{"compound": "Cu diffusion along the Σ7 (321)[-111] symmetric tilt grain boundary in fcc Rh", "method": "RPBE", "remark": "the same calculation in r2SCAN missed its lab check", "segregation energy from its most stable site in bulk Rh (negative if bound) [eV]": -0.17}